Computed values

4H-silicon carbide, O at the C position adjacent to antisite Si on the C sublattice, 4H polytype, charge 0, C1 symmetry, atom: the defect's O, with 2 Si as neighbours; DFT-r2SCAN; single-atom (Einstein) wavenumber (stiffest axis, with all other atoms held) 824 cm-1; single-atom (Einstein) wavenumber (middle axis, with all other atoms held) 421 cm-1; single-atom (Einstein) wavenumber (softest axis, with all other atoms held) 330 cm-1
gallium nitride, F at the N position adjacent to F at the N position, charge +2, C1 symmetry, atom: the defect's F with the shorter distance to its nearest Ga, with 3 Ga, 1 N and 1 F as neighbours; DFT-r2SCAN; single-atom (Einstein) wavenumber (stiffest axis, with all other atoms held) 372 cm-1; single-atom (Einstein) wavenumber (middle axis, with all other atoms held) 286 cm-1; single-atom (Einstein) wavenumber (softest axis, with all other atoms held) 218 cm-1
silicon, substitutional C adjacent to the F interstitial, charge -1, Cs but nearly C2v symmetry, atom: the defect's C, with 4 Si and 1 F as neighbours; DFT-r2SCAN; single-atom (Einstein) wavenumber (stiffest axis, with all other atoms held) 622 cm-1; single-atom (Einstein) wavenumber (middle axis, with all other atoms held) 592 cm-1; single-atom (Einstein) wavenumber (softest axis, with all other atoms held) 495 cm-1
alpha-Al2O3 [R-3c], C on O's site next to interstitial H, charge 0, C1 symmetry, atom: the defect's H, with 1 C and 1 Al as neighbours; DFT-r2SCAN; single-atom (Einstein) wavenumber (stiffest axis, with all other atoms held) 3043 cm-1; single-atom (Einstein) wavenumber (middle axis, with all other atoms held) 1162 cm-1; single-atom (Einstein) wavenumber (softest axis, with all other atoms held) 524 cm-1
alpha-quartz SiO2 [P3221], P on Si's site next to Sn on Si's site, charge +1, C1 symmetry, atom: the defect's P, with 4 O as neighbours; DFT-r2SCAN; single-atom (Einstein) wavenumber (stiffest axis, with all other atoms held) 776 cm-1; single-atom (Einstein) wavenumber (middle axis, with all other atoms held) 758 cm-1; single-atom (Einstein) wavenumber (softest axis, with all other atoms held) 739 cm-1
c-indium(III) oxide, interstitial O adjacent to interstitial O, charge 0, C1 symmetry, atom: the other of the defect's two O, with 1 O and 2 In as neighbours; DFT-r2SCAN; single-atom (Einstein) wavenumber (stiffest axis, with all other atoms held) 688 cm-1; single-atom (Einstein) wavenumber (middle axis, with all other atoms held) 512 cm-1; single-atom (Einstein) wavenumber (softest axis, with all other atoms held) 217 cm-1
rutile (titanium dioxide), missing O atom adjacent to the H interstitial, charge +1, C2v symmetry, atom: the defect's H, with 3 Ti and 1 O as neighbours; DFT-r2SCAN (remark: the perfect host has unstable modes in r2SCAN; the H fills the vacancy); single-atom (Einstein) wavenumber (stiffest axis, with all other atoms held) 1137 cm-1; single-atom (Einstein) wavenumber (middle axis, with all other atoms held) 976 cm-1; single-atom (Einstein) wavenumber (softest axis, with all other atoms held) 785 cm-1
bixbyite yttria, Hf at the Y position adjacent to N at the O position, charge +1, C1 symmetry, atom: the defect's N, with 1 Hf, 3 Y and 2 O as neighbours; DFT-r2SCAN; single-atom (Einstein) wavenumber (stiffest axis, with all other atoms held) 565 cm-1; single-atom (Einstein) wavenumber (middle axis, with all other atoms held) 355 cm-1; single-atom (Einstein) wavenumber (softest axis, with all other atoms held) 347 cm-1
beta-gallium(III) oxide, C at the O position adjacent to a missing O atom, charge +2, at a 3-fold site of O and a 4-fold site of O, C1 symmetry, atom: the defect's C, with 1 O and 3 Ga as neighbours; DFT-r2SCAN (remark: the structure may be metastable in r2SCAN); single-atom (Einstein) wavenumber (stiffest axis, with all other atoms held) 790 cm-1; single-atom (Einstein) wavenumber (middle axis, with all other atoms held) 674 cm-1; single-atom (Einstein) wavenumber (softest axis, with all other atoms held) 584 cm-1
β-silicon nitride [No. 176], interstitial Si, charge +1, S6 symmetry, atom: the defect's Si, with 6 N and 6 Si as neighbours; DFT-r2SCAN; single-atom (Einstein) wavenumber (stiffest axis, with all other atoms held) 209 cm-1; single-atom (Einstein) wavenumber (middle axis, with all other atoms held) 208 cm-1; single-atom (Einstein) wavenumber (softest axis, with all other atoms held) 110 cm-1
rutile tin dioxide, missing Sn atom adjacent to the H interstitial, charge -3, C1 but nearly Cs symmetry, atom: the defect's H, with 1 O as neighbours; DFT-r2SCAN (remark: further local modes may be missing); single-atom (Einstein) wavenumber (stiffest axis, with all other atoms held) 3395 cm-1; single-atom (Einstein) wavenumber (middle axis, with all other atoms held) 1049 cm-1; single-atom (Einstein) wavenumber (softest axis, with all other atoms held) 322 cm-1
zinc selenide, H interstitial, charge +1, C3v symmetry, atom: the defect's H, with 1 Se as neighbours; DFT-r2SCAN; single-atom (Einstein) wavenumber (stiffest axis, with all other atoms held) 2304 cm-1; single-atom (Einstein) wavenumber (middle axis, with all other atoms held) 344 cm-1; single-atom (Einstein) wavenumber (softest axis, with all other atoms held) 341 cm-1
monoclinic hafnia [No. 14], Li interstitial, charge +1, C1 symmetry, atom: the defect's Li, with 5 O and 2 Hf as neighbours; HSE06 at r²SCAN's lattice; single-atom (Einstein) wavenumber (stiffest axis, with all other atoms held) 704 cm-1
aluminum nitride, Be at the Al position adjacent to C at the N position, charge 0, C3v symmetry, atom: the defect's C, with 3 Al as neighbours; PBEsol at r²SCAN's lattice; single-atom (Einstein) wavenumber (stiffest axis, with all other atoms held) 711 cm-1
IGZO [No. 10], N at the O position adjacent to N at the O position, Ga and Zn ordered in rows, charge +1, Ci but nearly C2h symmetry, atom: the other of the defect's two N, with 1 N, 1 Ga and 2 Zn as neighbours; DFT-r2SCAN (remark: the defect has a further local mode, which wasn't calculated); single-atom (Einstein) wavenumber (stiffest axis, with all other atoms held) 788 cm-1; single-atom (Einstein) wavenumber (middle axis, with all other atoms held) 636 cm-1; single-atom (Einstein) wavenumber (softest axis, with all other atoms held) 352 cm-1
monoclinic zirconium dioxide, C at the O position, charge -2, at a 4-fold site of O, C1 symmetry, atom: the defect's C, with 4 Zr as neighbours; DFT-r2SCAN; single-atom (Einstein) wavenumber (stiffest axis, with all other atoms held) 762 cm-1; single-atom (Einstein) wavenumber (middle axis, with all other atoms held) 662 cm-1; single-atom (Einstein) wavenumber (softest axis, with all other atoms held) 617 cm-1
ordered Hf0.5Zr0.5O2 [No. 7], Si at the Hf position adjacent to interstitial O, polar orthorhombic phase, Hf and Zr in alternate (001) planes, charge 0, C1 symmetry, atom: the defect's O, with 1 O, 1 Si and 1 Zr as neighbours; DFT-r2SCAN (remark: the structure may be metastable in r2SCAN); single-atom (Einstein) wavenumber (stiffest axis, with all other atoms held) 794 cm-1; single-atom (Einstein) wavenumber (middle axis, with all other atoms held) 540 cm-1; single-atom (Einstein) wavenumber (softest axis, with all other atoms held) 277 cm-1
hafnon (hafnium silicate), F at the O position adjacent to a missing O atom, charge +1, C1 symmetry, atom: the defect's F, with 1 Si and 2 Hf as neighbours; RPBE at r²SCAN's lattice; single-atom (Einstein) wavenumber (stiffest axis, with all other atoms held) 461 cm-1
hexagonal boron nitride, C at the B position adjacent to C at the N position, at the measured lattice, charge +1, C2v symmetry, atom: the defect's C nearest to N, with 2 N and 1 C as neighbours; DFT-PBEsol; single-atom (Einstein) wavenumber (stiffest axis, with all other atoms held) 1158 cm-1